{"compound": "La2Al3Si", "space_group": "Pmm2", "method": "r2SCAN meta-GGA", "shear modulus [GPa]": 55.6, "modulus of elasticity [GPa]": 133, "Poisson's ratio": 0.19, "ρ [g/cm^3]": 4.39, "bulk modulus −V(∂P/∂V) [GPa]": 69.8, "universal elastic anisotropy (A_U)": 0.30}
{"compound": "Zr6PtSn", "space_group": "Pm-3", "method": "r2SCAN meta-GGA", "shear modulus [GPa]": 48.9, "modulus of elasticity [GPa]": 129, "Poisson's ratio": 0.32, "ρ [g/cm^3]": 8.47, "bulk modulus −V(∂P/∂V) [GPa]": 118, "universal elastic anisotropy (A_U)": 0.61}